Calculated properties

| compound | space group | case | theory | remark | electrical resistivity at 300 K [uOhm cm] |
|---|---|---|---|---|---|
| trigonal Ag3In | P-3m1, #164 | - | r²SCAN | - | 5.6 |
| hexagonal TiNbN2 | P-6m2, #187 | - | r²SCAN | doubtful | 67.4 |
| tetragonal NaZnGe | P4/nmm, #129 | - | PBEsol | - | 19.2 |
| Zr2AlN MAX phase | - | - | r²SCAN | - | 24.8 |
| NiAs-type nickel antimonide | - | -3% [0001] uniaxial strain | PBEsol | - | 9.4 |
| hexagonal rhenium diboride | - | +0.5% [0001] uniaxial strain | PBEsol | - | 5.9 |
| orthorhombic WMo | Cmmm, #65 | - | PBEsol | - | 5.2 |
| tetragonal NbGa3 | I4/mmm, #139 | - | PBEsol | - | 23.9 |